Computed values

We ran r²SCAN with the coupling to phonons on TcGe (P213, No. 198) (spin-orbit: if heavy) and found that its Sommerfeld constant from r2SCAN with any spin-orbit coupling correction included is 5.51 mJ/(mol K²).

When ordered AgIn0.5Ga0.5TeSe (Pc, No. 7) is calculated with r²SCAN, the volume is 29 Å^3/atom.

When a (001)-oriented NiCr2O7 surface (P21/c, No. 14) is calculated with r²SCAN+U, the E_vac − E_VBM is 8.3 eV.

When a (210)-oriented Ti3Cu surface (Pm-3n, No. 223) is calculated with GGA-PBEsol, the surface energy γ is 2.3 J/m².